Simulation summary

Tetrakis(dimethylamido)zirconium adsorbed on a full inhibitor layer of (dimethylamino)trimethylsilane (bound by SiMe3(NMe2) + H* → SiC3H9* + C2H7N; 2.8 per nm²) on a-SiO2 (4.1 OH/nm²) (1.45 nm² supercell) was studied in r²SCAN+rVV10 (remark: one patch of a glass that a learned potential made; the slab has a lower form), where its shortest distance from the molecule's H to an inhibitor's H equals 2.18 Å, its height of the precursor's Zr above the undisturbed layer's top heavy atom equals 1.8 Å and its net Bader charge of the adsorbed molecule equals 0.02 e.

Tetrakis(dimethylamido)hafnium adsorbed on a full inhibitor layer of hexanethiol (bound by HexSH → C6H13S* + ½ H2; 6.1 per nm²), less one molecule per cell, on clean W(110) surface (1.48 nm² supercell) was studied in r²SCAN+rVV10 (remark: the reference layer relaxed to a lower form), where its shortest distance from the molecule's H to an inhibitor's H equals 2.07 Å, its height of the precursor's Hf above the undisturbed layer's top heavy atom equals 2.6 Å and its net Bader charge of the adsorbed molecule equals 0.02 e.

Within r²SCAN+rVV10, (cyclopentadienyl)tris(dimethylamido)hafnium adsorbed on a full inhibitor layer of aniline (bound by aniline + OH* → C6H6N* + H2O; 4.2 per nm²), less one molecule per cell, on a-HfO2 (6.7 OH/nm²) (1.19 nm² supercell) (remark: one patch of a glass that a learned potential made) is found to have a shortest distance from the molecule's H to an inhibitor's H of 2.09 Å, a height of the precursor's Hf above the undisturbed layer's top heavy atom of 1.7 Å and a net Bader charge of the adsorbed molecule of 0.00 e.

Within r²SCAN+rVV10, (1,3-cyclohexadiene)(p-cymene)ruthenium adsorbed on a full inhibitor layer of (dimethylamino)trimethylsilane (bound by SiMe3(NMe2) → SiC5H14N* + ½ H2; 1.9 per nm²) on clean Ru(0001) surface (1.57 nm² supercell) is found to have a shortest distance from the molecule's H to an inhibitor's H of 2.09 Å, a height of the precursor's Ru above the undisturbed layer's top heavy atom of 3.4 Å and a net Bader charge of the adsorbed molecule of 0.00 e.

Bis(ethylcyclopentadienyl)ruthenium adsorbed on a full inhibitor layer of pivalic acid (bound by tBuCOOH → C5H9O2* + ½ H2; 3.4 per nm²) on clean Cu(111) surface (1.48 nm² supercell) was studied in r²SCAN+rVV10, where its shortest distance from the molecule's H to an inhibitor's H equals 2.21 Å, its height of the precursor's Ru above the undisturbed layer's top heavy atom equals 3.9 Å and its net Bader charge of the adsorbed molecule equals 0.00 e.

(1-ethyl-1,4-cyclohexadiene)(ethylbenzene)ruthenium adsorbed on a full inhibitor layer of aniline (bound by aniline → C6H6N* + ½ H2; 4.5 per nm²), less one molecule per cell, on TiN(100) (clean surface) (1.78 nm² supercell) was studied in r²SCAN+rVV10 (remark: its electronic state is in doubt), where its shortest distance from the molecule's H to an inhibitor's H equals 2.28 Å, its height of the precursor's Ru above the undisturbed layer's top heavy atom equals 2.3 Å and its net Bader charge of the adsorbed molecule equals 0.01 e.

Bis(ethylcyclopentadienyl)ruthenium adsorbed on a full inhibitor layer of acetylacetone (enol) (bound by Hacac + NH2* → C5H7O2* + NH3; 3.4 per nm²), less one molecule per cell, on a-Si3N4 slab terminated by NH2 (4.3 nm⁻²) and NH (4.3 nm⁻²) (1.16 nm² supercell) was studied in r²SCAN+rVV10 (remark: one patch of a glass that a learned potential made; the slab has a lower form), where its shortest distance from the molecule's H to an inhibitor's H equals 1.98 Å, its height of the precursor's Ru above the undisturbed layer's top heavy atom equals 1.5 Å and its net Bader charge of the adsorbed molecule equals 0.01 e.

Bis(ethylcyclopentadienyl)ruthenium adsorbed on a full inhibitor layer of acetylacetone (enol) (bound by Hacac → C5H7O2* + ½ H2; 2.7 per nm²) on clean Co(0001) surface (1.47 nm² supercell) was studied in r²SCAN+rVV10, where its shortest distance from the molecule's H to an inhibitor's H equals 2.19 Å, its height of the precursor's Ru above the undisturbed layer's top heavy atom equals 3.2 Å and its net Bader charge of the adsorbed molecule equals 0.01 e.

Tetrakis(dimethylamido)hafnium adsorbed on a full inhibitor layer of butylphosphonic acid (bound by BuPO3H2 + OH* → PC4H10O3* + H2O; 5.6 per nm²), less one molecule per cell, on Cu2O(100) with 5.6 bridging OH per nm² (a model of copper's native oxide) (1.43 nm² cell) was studied in r²SCAN+rVV10 (remark: the reference layer relaxed to a lower form), where its shortest distance from the molecule's H to an inhibitor's H equals 2.10 Å, its height of the precursor's Hf above the undisturbed layer's top heavy atom equals 2.3 Å and its net Bader charge of the adsorbed molecule equals 0.02 e.